Calculated properties

Compound & System & Functional & Remark & Result \\
\hline
gas-phase protolysis B(CH3)3 + CH3C(O)OH → B(CH3)2(OC(CH3)(O)) + CH4 & - & r²SCAN-D4//ωB97X-D3(BJ) & - & Δ_rH(298 K) -111.0 kJ mol⁻¹ \\
the gas-phase ligand exchange In(CH3)3 + GeH4 → InH(CH3)2 + GeH3CH3 & - & CCSD(T)//ωB97X-D3(BJ) & not checked against measurements & Δ_rH(298 K) -4.8 kJ mol⁻¹ \\
the gas-phase protolysis Ta(CH3)2Cl2I + HI → Ta(CH3)Cl2I2 + CH4 & - & r²SCAN-D4//ωB97X-D3(BJ) & the same calculation in ωB97M-V missed its lab check on transition metals' reaction enthalpies & Δ_rH(298 K) -129.7 kJ mol⁻¹ \\
gas-phase reaction MoH2Cp2 + cyclo[CH2SiH2CH2SiH2] → MoH(CH2SiH2CH2SiH3)Cp2 & second reactant: a molecular model of a carbosilane ring of two Si; surface modeled: a low-k organosilicate & ωB97M-V//ωB97X-D3(BJ) & not checked against measurements & Δ_rH(298 K) -20.9 kJ mol⁻¹; Gibbs free energy change for the reaction at 100 °C and 1 bar 39.0 kJ mol⁻¹; Gibbs free energy change for the reaction at 200 °C and 1 bar 56.0 kJ mol⁻¹; Gibbs free energy change for the reaction at 300 °C and 1 bar 73.0 kJ mol⁻¹; Gibbs free energy change for the reaction at 400 °C and 1 bar 90.1 kJ mol⁻¹ \\
gas-phase oxidative addition Mo(EtCp)2 + H2O → MoH(EtCp)2(OH) & - & ωB97M-V//ωB97X-D3(BJ) & this method missed its lab check on transition metals' reaction enthalpies & Δ_rH(298 K) -84.8 kJ mol⁻¹; Gibbs free energy change for the reaction at 100 °C and 1 bar -14.3 kJ mol⁻¹; Gibbs free energy change for the reaction at 200 °C and 1 bar 4.1 kJ mol⁻¹; Gibbs free energy change for the reaction at 300 °C and 1 bar 22.4 kJ mol⁻¹; Gibbs free energy change for the reaction at 400 °C and 1 bar 40.4 kJ mol⁻¹ \\
reaction NiCl₂(g) + Si₂Cl₆(g) → Ni(SiCl₃)Cl(g) + SiCl₄(g) & - & CCSD(T)//ωB97X-D3(BJ) & not checked against measurements; a large T1 diagnostic; an atom bridges the metal and another atom in the product & Δ_rH(298 K) -31.6 kJ mol⁻¹ \\
the gas-phase ligand exchange InH2F + SiH4 → InH3 + SiH3F & - & r²SCAN-D4//ωB97X-D3(BJ) & not checked against measurements & Δ_rH(298 K) -41.2 kJ mol⁻¹ \\
gas-phase reaction Ru(acac)2(CO) + cyclo[NHSiH2NHSiH2] → RuH(cyclo[NSiH2NHSiH2])(acac)2(CO) & second reactant: a molecular model of a silazane ring of two Si; surface modeled: silicon nitride; acac: acetylacetonate & r²SCAN-D4//ωB97X-D3(BJ) & not checked against measurements; the pair has a much lower bound form, so the molecule may stay on the site instead; the product's new H bridges the metal and a ligand's carbon; a structure keeps a stray imaginary mode; a species has a lower, rearranged form; the path may end in a higher isomer of the product & Δ_rH(298 K) 49.7 kJ mol⁻¹ \\
gas-phase formation of Si(CH₃)(OCH₃)₃ and CH₄ from Si(CH₃)₂(OCH₃)₂ and CH₃OH by protonolysis & - & PBE0-D3(BJ)//ωB97X-D3(BJ) & - & Δ_rH(298 K) -109.0 kJ mol⁻¹ \\
gas-phase formation of Ti(PH₂)F₃ and HF from TiF₄ and PH₃ by protonolysis & - & CCSD(T)//ωB97X-D3(BJ) & the same calculation in ωB97M-V missed its lab check on transition metals' reaction enthalpies & Δ_rH(298 K) 142.0 kJ mol⁻¹ \\
bimolecular gas-phase exchange VOCl₃ + AlH(CH₃)₂ → VH(O)Cl₂ + Al(CH₃)₂Cl & - & r²SCAN-D4//ωB97X-D3(BJ) & not checked against measurements & Δ_rH(298 K) -25.5 kJ mol⁻¹ \\
gas-phase abstraction Rh(EtCp)(cod) + OH → Rh(cyclo[C(CH2CH2)CHCHCHCH])(cod) + H2O & cod: 1,5-cyclooctadiene & ωB97M-V//ωB97X-D3(BJ) & this method missed its lab check on transition metals' reaction enthalpies & Δ_rH(298 K) -66.2 kJ mol⁻¹; Gibbs free energy change for the reaction at 100 °C and 1 bar -72.7 kJ mol⁻¹; Gibbs free energy change for the reaction at 200 °C and 1 bar -74.7 kJ mol⁻¹; Gibbs free energy change for the reaction at 300 °C and 1 bar -76.8 kJ mol⁻¹; Gibbs free energy change for the reaction at 400 °C and 1 bar -79.0 kJ mol⁻¹ \\